## AlN(0001) with its top Al layer fully capped by OH and H₂O in a 3:1 ratio, C atom (in C2H3O2; bonded to 2 O and C) of reacted acetic acid (split into C2H3O2 (on Al) and H (on O)), adsorbate coverage of 1.00 per nm²
r²SCAN ΔSCF on r²SCAN+rVV10 geometries results
remark: not checked against measurements; the slab has an unscreened polarization field; the surface is metastable, as it has a lower form; other products may be lower
C 1s chemical shift in the initial-state approximation, referenced to carbon bonded to 2 O and one C in the free AcOH molecule: 0.46 eV